First-principles data

Q: What does r2SCAN give for an H atom (neighbours In at 1.74 Å (which has 5 O), In at 1.83 Å (5 O); nearest O at 2.52 and 2.60 Å) at interstitial H (charge -1; as H on metal; nearest metals In at 1.7 Å, In at 1.8 Å, In at 2.7 Å, Zn at 3.4 Å and Zn at 3.6 Å) in amorphous oxide of In and Zn in the atomic ratio 5:1 (remark: such values missed their lab check, which had only other elements; a learned potential made the glass; usually not the lowest form at this charge)?
A: The C_Q(²H) is 0.099 MHz and the EFG tensor asymmetry is 0.17.

Q: What does r2SCAN give for an H atom (neighbours Ga at 1.58 Å (which has 3 O), In at 2.20 Å (5 O); nearest O at 2.54 and 2.65 Å; H at 2.15 Å) at an O vacancy holding two H (charge 0; as two H on metals; the missing O was bonded to 2 In and 2 Ga; nearest metals Ga at 2.0 Å, Ga at 2.0 Å, In at 2.6 Å, In at 2.6 Å and Ga at 3.5 Å) in amorphous oxide of In and Ga in the atomic ratio 2:1 (remark: such values missed their lab check, which had only other elements; a learned potential made the glass)?
A: The C_Q(²H) is 0.080 MHz and the EFG tensor asymmetry is 0.11.

Task: estimate the HSE06 on r2SCAN geometries result for an H atom (of a hydroxyl; nearest O at 1.089 and 1.32 Å; its O has Ga at 1.82 Å (which has 4 O), Ga at 1.85 Å (4 O)) at an O vacancy with two H 2.7 and 4.2 Å away (charge +2; as one H on metal and a hydroxyl; the missing O was bonded to 3 Ga; the metals nearest to the vacant site are Ga at 2.0 Å, Ga at 2.1 Å, Ga at 2.4 Å, Ga at 2.8 Å and Ga at 3.4 Å) in amorphous oxide of Ga and Zn in the atomic ratio 5:1 (remark: such values missed their lab check, which had only other elements; a learned potential made the glass).
Answer: C_Q(²H) 0.072 MHz and EFG tensor asymmetry 0.34

Q: What does r2SCAN give for an H atom (neighbours Ga at 1.60 Å (which has 3 O), In at 2.16 Å (4 O); nearest O at 2.75 and 2.78 Å) at an O vacancy holding one H (charge +1; as H on metal; the missing O was bonded to 1 In, 1 Ga and 1 Zn; nearest metals Ga at 1.7 Å, In at 2.3 Å, Zn at 2.4 Å, In at 3.3 Å and Zn at 3.3 Å) in amorphous In-Ga-Zn oxide (In:Ga:Zn = 2:1:2) (remark: such values missed their lab check, which had only other elements; a learned potential made the glass)?
A: The C_Q(²H) is 0.074 MHz and the EFG tensor asymmetry is 0.12.